r2SCAN meta-GGA run on monoclinic zirconium oxide in P21/c, monoclinic, Hf on the Zr site paired with Ta on the Zr site (HfZr–TaZr), charge +1, atom: O with 1 Ta at 2.07 Å, 2 Zr at 2.18 to 2.32 Å and 1 Hf at 2.29 Å, 2.1 Å from the defect finished: Bader charge of O (ground state) = -1.32 e, change in the Bader charge of O (from the perfect crystal) = 0.04 e
RPBE at r2SCAN's lattice run on zinc-blende GaAs in F-43m, N on As's site next to Si on As's site, charge -1, Cs symmetry, local vibrational mode: the 3rd highest of 6 finished: harmonic wavenumber (64-site cell, one k-point) = 423 cm-1
PBEsol on r2SCAN geometries run on zirconium(IV) carbide (ZrC) in Fm-3m, cubic, Mn diffusion by exchange with a vacancy, on C's site, paired with a vacancy of C (remark: not checked against measurements; a lower path may be missing; activation energies built on it missed their lab check) finished: migration barrier (in all three dimensions) = 2.04 eV, top of the highest hop in which the guest moves (above the lowest guest-vacancy pair) = 2.04 eV
optB88-vdW//rev-vdW-DF2 run on reaction Co(tmeda)Cl2* → Co(CH3N(CH3)CH2CHN(CH3)CH3)Cl2* + H* on Si-terminated CoSi2(111) precovered with 5.4 CH3 per nm², 1.49 nm² cell, tmeda: tetramethylethylenediamine (remark: the same calculation in rev-vdW-DF2 missed its lab check on clean surfaces' barriers; the surface itself rearranges; only an estimate, as no saddle converged) finished: activation barrier from the adsorbed reactant = 1.12 eV
harmonic transition-state theory on RPBE//rev-vdW-DF2 run on the reaction SiH2I2* → SiH2I* + I* on Ni/Si-terminated NiSi(111) precovered with 7.8 Ni per nm², 1.16 nm² cell (remark: a bond is so stretched that an adsorbate may be little more than its pieces; the path may rise further; only an estimate, as no saddle converged; further bonds break past the saddle) finished: log10 of the backward rate constant in s⁻¹ (300 °C, per site at unit coverages) = 8.2
r2SCAN ΔSCF on r2SCAN+rVV10 geometries run on pristine Al(111), C atom (in C6H14N; bonded to 3 H and C; one of 4 alike) of the adsorbed product of the step SiH3(NiPr2) → SiH3* + NiPr2*, coverage 0.91 per nm² (remark: not checked against measurements; the product may have lower forms) finished: core-level C 1s binding-energy shift (relative to C bonded to 3 H and C in gaseous SiH3(NiPr2), after adding the adsorbate-free surface's work function) = -1.63 eV, initial-state part of the C 1s shift (relative to C bonded to 3 H and C in gaseous SiH3(NiPr2), after adding the adsorbate-free surface's work function) = 0.07 eV, final-state (screening) part of the C 1s shift (relative to C bonded to 3 H and C in gaseous SiH3(NiPr2), after adding the adsorbate-free surface's work function) = -1.70 eV
r2SCAN+rVV10 run on wurtzite GaN doped with 16.7% Fe on the cation sites, stress-free, one quasi-random Ga40Fe8N48 cell, single domain (remark: not checked against measurements; an electronic state is unsure) finished: piezoelectric constant e33 = 0.78 C/m², piezoelectric constant e31 = -0.42 C/m², piezoelectric constant e15 = -0.26 C/m², piezoelectric constant e31,f of a clamped film = -0.64 C/m²
r2SCAN meta-GGA run on rhombohedral yttrium oxide fluoride, Ag at an interstitial site (Ag_i) finished: distance from the Ag atom to its nearest neighbour, O (charge -1) = 2.47 Å
rev-vdW-DF2 run on Hf(CH3)2Cp adsorbed on Hf/N-terminated HfN(100) finished: net Bader charge on the adsorbate = -0.36 e, work function change on adsorption (one adsorbate per 1.03 nm²) = -0.08 eV, highest harmonic wavenumber of the adsorbate = 3142 cm-1
RPBE//rev-vdW-DF2 run on the reaction MoO2I2* + Si* → MoO2I* + SiI* on Mo(321) precovered with 5.4 Si per nm², 1.11 nm² cell (remark: it may split as it lands) finished: activation barrier from the separately adsorbed reactants = 0.62 eV
HSE06 hybrid DFT run on GaAlSb2 in P-4m2, Rh on Al's site, an ordered alloy, with the pure elements as reservoirs (remark: a lower state may be missing; a hybrid suits this metal reservoir poorly; not checked against measurements) finished: formation energy with Fermi level in mid gap = 1.43 eV, most stable charge with Fermi level in mid gap = 0.00 e, formation energy with Fermi level at valence band top (charge +1) = 1.18 eV, formation energy with Fermi level at valence band top (charge 0) = 1.43 eV
optB88-vdW//rev-vdW-DF2 run on CH2CH(CH2)NH adspecies on the Al termination of NiAl(100) (remark: the same calculation in rev-vdW-DF2 missed its lab check) finished: formation energy (against CH4(g), NH3(g) and H2(g)) = -0.04 eV
HISS run on Si_2O≡Si• dangling bond with added OH, near the HfSiO4/Si(001) interface, 0.7 Å into the Si from interface 1, the upper (001) face of Si against HfSiO4 (remark: one site in one model; the site was built around H, so may be tight; a lower structure may be missing; not checked against measurements) finished: binding energy (positive if bound) relative to a free OH radical (charge 0 before and after) = 5.02 eV, binding energy (positive if bound) relative to a free OH radical (Fermi level at the VBM of Si) = 4.53 eV, binding energy (positive if bound) relative to a free OH radical (Fermi level at mid-gap of Si) = 5.02 eV, binding energy (positive if bound) relative to a free OH radical (Fermi level at the CBM of Si) = 5.01 eV
r2SCAN+rVV10 run on bare α-Al2O3(0001), reaction Ta(NMe2)5 → Ta(NMe2)4* + NMe2* (dissociative adsorption), 1.37 nm² cell finished: length of the new Ta-O bond in the product = 1.99 Å, length of the new N-Al bond in the product = 1.83 Å
binary-encounter-Bethe (BEB) theory on G0W0 levels//ωB97X-D3(BJ) run on gaseous WCl5(OEt), name: pentachloro(ethoxo)tungsten (remark: not checked against measurements) finished: peak total electron-impact ionization cross section = 29.6 Å², electron energy at the peak of the ionization cross section = 71 eV
r2SCAN+rVV10//rev-vdW-DF2 run on reaction 1.085 W(s) + O3(g) → 0.06383 W17O47(s) (remark: not checked against measurements) finished: electronic reaction energy = -11.29 eV, reaction free energy with each gas at 1 bar (200 °C) = -10.28 eV, reaction free energy with each gas at 1 bar (300 °C) = -10.08 eV, reaction free energy with each gas at 1 bar (400 °C) = -9.89 eV
r2SCAN meta-GGA run on amorphous 1:1:4 indium-gallium-zinc oxide, Zn atom (bonded to 4 O; 3.87 Å from the defect) at an O vacancy holding one H (charge -1; as H on metal; the missing O was bonded to 1 In and 3 Zn; nearest metals Zn at 1.7 Å, Zn at 1.9 Å, Zn at 2.0 Å, In at 2.4 Å and Zn at 3.6 Å) (remark: not checked against measurements; a learned potential made the glass; it may ionize in a larger cell; metals trap two of the electrons, and in HSE06 such forms are almost never as stable as charge +1; includes a lasting rearrangement of the glass; without the cell's charged background, about 0.2 eV higher per unit of positive charge; with the core hole its sign may differ) finished: initial-state Zn 1s binding-energy shift (relative to its element's mean in the defect-free film) = 0.06 eV, initial-state Zn 1s binding-energy shift (relative to the same atom without the defect) = -0.28 eV
LAK on r2SCAN geometries run on β-Ga2O3 (C2/m) with 8.33% As occupancy of the Ga sublattice (N_As = 3.2×10²¹ cm⁻³), periodic array of neutral dopants, site beside 6 O, at the undoped r2SCAN lattice, site symmetry m, no spin-orbit coupling (remark: not checked against measurements) finished: calculated mean energy of the As s level in the gap (above the valence band edge) = 1.89 eV, calculated bottom of the As s level in the gap (above the valence band edge) = 1.42 eV, calculated top of the As s level in the gap (above the valence band edge) = 2.09 eV, filling of the As s level in the gap = 100 %, share on As of the As s level in the gap = 30 %
r2SCAN+rVV10 run on β-Si3N4(0001) surface terminated with 6.0 NH2 and 6.0 NH per nm², band of the Ru-N stretch of NH bonded to Ru and Si (mixed with the skeletal bend at Si bonded to four N; one mode per cell) at the reacting site after the step N-H* + Ru(EtCp)(dmpd) → N-Ru(EtCp)* + Hdmpd (dmpd = 2,4-dimethylpentadienyl), 1.5 nm² cell (remark: the product may have lower forms; less sure, as it couples to atoms that were held) finished: share of the named motion in the band = 42 %
PBEsol on HSE06 geometries run on quartz-type germanium oxide, N on the O site paired with N on the O site (NO–NO), charge +1, spin 1/2, about C1 symmetry, nucleus: O with 2 Ge at 1.73 to 1.74 Å, 3.84 Å from the atom with the most spin finished: isotropic ¹⁷O hyperfine coupling a = -2.70 MHz, axial ¹⁷O hyperfine coupling b (A∥ = a + 2b) = -3.50 MHz, quadrupole coupling eQVzz/h of ¹⁷O = -7.50 MHz, net spin on the atom (in its Voronoi cell) = 0.020 electrons
ωB97M-V/SMD//B3LYP-D4 run on aqueous cleavage of the Sn-O bond of Sn(CH3)2(OH)-OSn(OH)2CH3 (a cluster model of a tin-oxo resist) by acid hydrolysis with H3O⁺, 3 further explicit waters, etchant at 1 mol/L, hydrolysis (remark: this method missed its lab check; includes the metal's uptake of water; the metal may hold too few waters; forms with a further bridge, which can be much lower, were left out) finished: Gibbs energy of the reactant complex relative to the separated reactants (25 °C) = -31.2 kJ/mol, Gibbs energy of the product complex relative to the separated reactants (25 °C) = -24.7 kJ/mol
rev-vdW-DF2//r2SCAN+rVV10 run on ZrN(100) surface carrying 9.5 adsorbed sulfur atoms per nm², with no adsorbates beforehand, reaction H2S(g) → S(surface) + H2(g), 0.84 nm² cell (remark: not checked against measurements; a rebuilt layer, which a real surface needn't reach; the slab may be too thin) finished: mean reaction energy (from zero up to this coverage) = -1.29 eV
r2SCAN+rVV10 run on otherwise hydrogen-covered germanium (001)-(2×1) surface, reaction SiHCl3(g) → SiCl3* + H* (dissociative adsorption; SiCl3 goes to the Sn atom and H to the Ge atom) at the two atoms of one dimer (bare Ge and bare Sn), 2.56 nm² cell (remark: this method missed its lab check on barriers) finished: activation barrier (from the adsorbed state) = 0.77 eV, transition-state energy (relative to the separated reactants) = 0.33 eV, reverse barrier = 1.87 eV, overall barrier (largest rise from any state to a later one) = 0.77 eV
r2SCAN ΔSCF on r2SCAN+rVV10 geometries run on fluorinated monoclinic HfO2(001) surface with 7.6 bridging F atoms per nm², Cl atom (bonded to Si, and to Hf of the surface) of intact adsorbed SiMe3Cl, coverage 0.95 per nm² (remark: not checked against measurements; one of several forms of this termination; the surface is metastable, as it has a lower form; at best metastable, as a reacted form is lower) finished: core-level Cl 2p3/2 binding-energy shift (relative to Cl bonded to Si in gaseous SiMe3Cl) = 0.32 eV, initial-state part of the Cl 2p3/2 shift (relative to Cl bonded to Si in gaseous SiMe3Cl) = 1.60 eV, final-state (screening) part of the Cl 2p3/2 shift (relative to Cl bonded to Si in gaseous SiMe3Cl) = -1.28 eV
harmonic transition-state theory on optB88-vdW//rev-vdW-DF2 run on reaction CuCl* + H* → Cu* + HCl* on Al/Cu-terminated θ-CuAl2(101) (remark: the same calculation in rev-vdW-DF2 missed its lab check on barriers; the saddle is only one stage's, and another may be higher; DFT didn't follow the whole path) finished: log10 of the forward rate constant in s⁻¹ (200 °C, per site at unit coverages) = -2.9, log10 of the forward rate constant in s⁻¹ (300 °C, per site at unit coverages) = 0.0, log10 of the forward rate constant in s⁻¹ (400 °C, per site at unit coverages) = 2.0, log10 of the backward rate constant in s⁻¹ (300 °C, per site at unit coverages) = 11.0
a mean-field microkinetic model on optB88-vdW//rev-vdW-DF2 (worse than guessing on published processes) run on three-step thermal ALD of Mo3Si with MoO2Br2, Si2Cl6 and H2 pulses, in that order, on Si-terminated Mo3Si(110), doses: 10 Pa for 2 s then 100 Pa for 10 s then 100 Pa for 10 s, with 5 s purges (remark: this model missed its lab check; saturation is unsure, as dense layers rebuild the surface; no growth of Mo3Si, with solid SiO2 favoured; that may be false, as this functional puts deposition too far uphill) finished: net Mo growth per cycle (200 °C) = 0.015 atoms/nm², net Si growth per cycle (200 °C) = 0.0092 atoms/nm²
harmonic transition-state theory on rev-vdW-DF2 run on surface step SiH4* + Br* → SiH3* + HBr* on Si-terminated tetragonal MoSi2(112) with 6.5 Br per nm² already adsorbed, 1.24 nm² cell (remark: this method missed its lab check on clean surfaces' barriers; the surface itself rearranges; the layer has a lower arrangement that the search missed; the layer rearranges into a higher form than its reference, and a lower one may exist) finished: log10 of the forward rate constant in s⁻¹ (200 °C, per site at unit coverages) = -9.0, log10 of the forward rate constant in s⁻¹ (300 °C, per site at unit coverages) = -5.3, log10 of the forward rate constant in s⁻¹ (400 °C, per site at unit coverages) = -2.7
DD-PBE0 on HSE06 geometries run on cubic yttrium(III) oxide, N on the O site paired with N on the O site (NO–NO), charge +3, spin 1/2, about C1 symmetry, nucleus: Y with 5 O at 2.13 to 2.29 Å and 1 N at 2.58 Å, 2.58 Å from the atom with the most spin finished: net spin on the atom (in its Voronoi cell) = 0.014 electrons
ωB97X-D3(BJ) run on pre-reaction complex of the gas-phase ligand exchange SnH(CH3)3 + AlH3 → SnH2(CH3)2 + AlH2(CH3), singlet finished: Al-C distance (bond that the reaction forms) = 3.63 Å, Al-C Mayer bond order (bond that the reaction forms) = 0.00
RPBE//r2SCAN+rVV10 run on sixfold-coordinated site on the α-AlF3 (01-12) surface, reaction Al(acac)* + 2 F* → Al vacancy + AlF2(acac)(g) at a top Al atom (originally bonded to 6 F), 1.92 nm² cell (remark: not checked against measurements) finished: desorption energy of the etch product = 2.67 eV
RPBE run on Ti-doped Ir(111)/bcc Ta(110) coincidence interface, one solute atom per 0.77 nm², matched at 6:5 surface cells, rotated by 19.5°, Ta strained by 0.8% and -1.3% (remark: the same calculation in r2SCAN missed its lab check; an idealized interface, with no sites tried inside the Ta; the conductor would break within itself first) finished: Rice-Wang change in the work of separation per solute atom (negative if embrittling) (solute on the Ir fracture surface) = -0.48 eV
r2SCAN-D4//ωB97X-D3(BJ) run on gas-phase dissociative ionization e⁻ + RuH(hfac)(CO)2 → RuH(CO)2⁺ + hfac + 2 e⁻, hfac: hexafluoroacetylacetonato (remark: not checked against measurements) finished: thermochemical threshold energy at 0 K = 12.36 eV